Computed values

CuCoAl (P6̄2m) / mBEEF (remark: doubtful: it includes the strain energy of another functional's geometry) / formation energy from the elements -0.19 eV atom⁻¹
CaPtAs (P6̄m2) / optB88-vdW / density of states N(E) averaged over approximately E_F ± 0.4 eV 0.449 states/eV per atom
NiNb2S4Se2, Sb substituting for S (next to 3 Nb) in a sheet, 1 in 12 / DFT (r2SCAN) (remark: doubtful: the result may have an error that comes from the set-up or the analysis) / mean dopant–neighbour distance over the 3 closest atoms 2.893 Å
TiCoNi4Al4 (Cm) / DFT (r2SCAN) / computed band gap 0.00 eV
SrVNiAs₂ (I4̄m2), Cu dopant on a Ni site, on 1 of 5 sublattice sites / DFT (r2SCAN) / energy of substitution 0.26 eV
U₂Pt₂In(100) surface (P4/mbm), 3.8 Å thick film / hybrid DFT (HSE06) (remark: not the ground state; doubtful: it includes the strain energy of another functional's geometry) / surface energy per unit area 1.63 J m-2
SrCuMnSe₃(010) surface (P2₁/m), 5.9 Å thick film / hybrid DFT (HSE06) / total magnetic moment per atom 0.67 μB/atom
HfPd₂Ag(110) surface (P4/mmm), 9.6 Å thick film / r2SCAN+SOC / WF 4.40 eV
TaMo (P4/nmm) / DFT (PBEsol) / density of states N(E) averaged over approximately E_F ± 0.4 eV 0.681 states/eV per atom
Bi₃InTe₆(010) surface (Cmc2₁), 7.6 Å thick film / PBEsol+D3(BJ) / electron affinity χ 4.33 eV
Na2PdSe2 (Cmc21), (100) surface, 3.7 Å film / DFT (r2SCAN) / electron affinity χ 2.82 eV
rocksalt MnN (Fm3̄m) / DFT (r2SCAN) (remark: not the ground state) / length of lattice vector a 4.195 Å
KNa2YBrCl5 (P1) / HSEsol / computed band gap 6.24 eV
Y3AuAl3Ge2 (P31m), Lu substituting for Y, 1 in 9 / hybrid DFT (HSE06) / density of states N(E) averaged over approximately E_F ± 0.4 eV 0.352 states/eV per atom
MgRuAs (Pnma), Sn dopant on an As site, on 1 of 8 sublattice sites / DFT (PBEsol) / density of states N(E) averaged over approximately E_F ± 0.4 eV 0.429 states/eV per atom
TaNbW₂Ru₄Co₈ (I4mm) / DFT (r2SCAN) / density of states N(E) averaged over approximately E_F ± 0.4 eV 0.789 states/eV per atom / mixing energy relative to TaWRu₂Co₄ and NbWRu₂Co₄ in the P4mm structure 0.042 meV per atom
SrPtO3 (Cmcm), (110) surface, 12.2 Å film / HISS+SOC / electron affinity χ 3.67 eV
FrScSe₂ (P6₃/mmc), Cs dopant on a Fr site, on 1 of 8 sublattice sites / HISS / computed largest E_g near the Fermi energy 2.636 eV / computed HOMO-LUMO gap 2.636 eV
B11 TiAu, Sc dopant on an Au site, on 1 of 16 sublattice sites / PET-OMAD-S (machine-learned potential) / energy of substitution 0.88 eV
Ni₂Cu₃In₅ (Cm) / DFT (PBEsol) / formation energy from the elements -0.09 eV atom⁻¹
Zn3Al (P4/mmm) / DFT (PBEsol) / elastic constant C33 152.9 GPa / elastic constant C44 8.95 GPa / ν_VRH 0.378
ZnCdMnNbO6 (P1) / MACE-MPA-0 (machine-learned potential) / aggregate shear-wave velocity V_S 3.075 km/s / Θ_D (elastic) 448.2 K
Y2MnAsO8 (I-4m2) / PET-OMat-S (machine-learned potential) / mean atomic volume 13.5 Å^3/atom
TlCuMnSe₂ (I4̄m2) / DFT (LDA) (remark: not the ground state) / maximum atom-resolved spin moment 4.187 μB
rocksalt GaN(110) surface, 7.5 Å thick film / HSE12 / electron affinity χ 4.65 eV [lab value: GaN (P63mc): electron affinity 4.06 eV (approximate)]
hexagonal delafossite ScCuO₂ / DD-RSH-CAM / computed largest E_g near the Fermi energy 4.693 eV / computed HOMO-LUMO gap 4.693 eV [lab value: ScCuO2 (phase not stated): optical gap 3.3 eV]
AlB2-type MnB₂, Co dopant on a Mn site, on 1 of 8 sublattice sites / DFT (r2SCAN) / energy of substitution 1.51 eV
La₂IrPd(110) surface (P4/mmm), 10.1 Å thick film / r2SCAN+SOC / density of states N(E) averaged over approximately E_F ± 0.2 eV 0.603 states/eV per atom
Ta2RuPt (I4/mmm), (100) surface, 8.1 Å film / r2SCAN+D3(BJ)-ATM+SOC / computed band gap 0.00 eV
HfZrTi3N5 (I4mm), C substituting for N (next to 1 Hf, 4 Ti and 1 Zr), 20% C / DFT (PBEsol) / density of states N(E) averaged over approximately E_F ± 0.4 eV 0.358 states/eV per atom
Zr₅Ti₃Co₂Ag₆ (I4mm) / r2SCAN+rVV10 / total magnetic moment per atom 0.31 μB/atom
BaSrCrO₄(010) surface (P2₁/m), 8.7 Å thick film / DFT (PBEsol) / total magnetic moment per atom 0.29 μB/atom